Simulation summary

crystal	symmetry	theory	bulk modulus [GPa]
Cu4Te2SeS	I-42m	r2SCAN+rVV10	77
TiAl3-type NbGa3	-	r2SCAN+rVV10	141
Ba3Y2F12	P4/mbm	r2SCAN	61
RbYP4O12	P2_1/c	r2SCAN	63
La3Y2Hf5N10	R-3m	r2SCAN	201
PbAl4O8	C2/m	r2SCAN	164
NaHf7Si7Te7	C2/c	r2SCAN	35
Hf2Ta3Si4	Pnma	r2SCAN	195